Calculated properties

Q: What does DFT (r2SCAN) give for monoclinic NaSc30Se45 (#12)?
A: The atomic volume is 25.0 Å^3/atom.

Q: What does r2SCAN+rVV10 give for SbP4O12 (P-1)?
A: The atomic volume is 13.1 Å^3/atom.

Task: estimate the DFT-PBEsol result for monoclinic Ti7W2C6Sb2 (#12).
Answer: atomic volume 13.1 Å^3/atom

Task: estimate the r2SCAN+rVV10 result for hexagonal ThMn2 (#191).
Answer: atomic volume 21.7 Å^3/atom

Q: What does DFT (r2SCAN) give for NiIn2 (I4/mcm)?
A: The atomic volume is 18.5 Å^3/atom.

Task: estimate the r2SCANh result for Si37C35 (P3m1).
Answer: atomic volume 10.5 Å^3/atom

Q: What does DFT (r2SCAN) give for tetragonal ScPt5Si (#123)?
A: The atomic volume is 15.6 Å^3/atom.

Task: estimate the HSE06+D3 result for monoclinic NaLiCdSnS4 (#10).
Answer: atomic volume 18.8 Å^3/atom

Task: estimate the r2SCAN+rVV10 result for Cs2NiTe3 (Cmcm).
Answer: atomic volume 39.2 Å^3/atom

Task: estimate the hybrid DFT (HSE06) result for rhombohedral Ge11Si6 (#166).
Answer: atomic volume 25.1 Å^3/atom

Task: estimate the r2SCAN+rVV10 result for trigonal Bi12Hf9Te16 (#147).
Answer: atomic volume 32.6 Å^3/atom

Task: estimate the r2SCAN+rVV10 result for LiBiSe2 (Fd-3m).
Answer: atomic volume 23.9 Å^3/atom